LaCrAsO [P4/nmm] was studied in r2SCAN, where its La-5d N(E_F) per eV per La atom equals 0.094, its La-4f N(E_F) per eV per La atom equals 0.034, its Cr-3d N(E_F) per eV per Cr atom equals 1.19, its As-4s N(E_F) per eV per As atom equals 0.015, its As-4p N(E_F) per eV per As atom equals 0.58 and its O-2p N(E_F) per eV per O atom equals 0.030.

InCuPd [I4mm, No. 107] was studied in r2SCAN, where its first-neighbor distance r(Pd–Cu) equals 2.69 Å and its first-neighbor distance r(Cu–In) equals 2.75 Å.

Within r2SCAN+rVV10, Y6BiAs2Se3 [C2/m] is found to have a density of states at the Fermi energy including spin-orbit interaction of 0.34 per eV per atom.

Within r2SCAN+rVV10, PaFr5Se5 [C2/m, No. 12] is found to have a ⟨q_Bader⟩(Fr) of 0.76 e, a ⟨q_Bader⟩(Pa) of 2.20 e and a ⟨q_Bader⟩(Se) of -1.20 e.